Q: What does PBEsol give for the (010) surface of YTlBr4 (Cmmm) (15.7 Å film)?
A: The average nearest-neighbour interatomic distance is 2.835 Å, the z_max − z_min of the slab's atomic positions is 14.11 Å and the minimum nearest-neighbour distance is 2.711 Å.

Task: estimate the PBEsol result for orthorhombic SnHfO4 (Cmmm, no. 65).
Answer: a 6.772 Å, b 6.824 Å, lattice parameter c 3.197 Å, crystal density 8.118 g/cm3, average nearest-neighbour interatomic distance 2.073 Å and average nearest-neighbor distance around Sn (CN = 6) 2.079 Å

Task: estimate the LDA result for trigonal Al2Mg (P-3m1, no. 164).
Answer: a 2.941 Å and lattice parameter c 7.091 Å

Task: estimate the revPBE result for a (11-20)-oriented surface of rhombohedral AgCo (R-3m, no. 166) (6.8 Å thin film).
Answer: near-Fermi-level density of states (DOS, window half-width ≈ 0.2 eV) 1.073 states/eV per atom, DOS spin polarization near EF -67.21 % and max. atomic spin moment ms 1.952 μB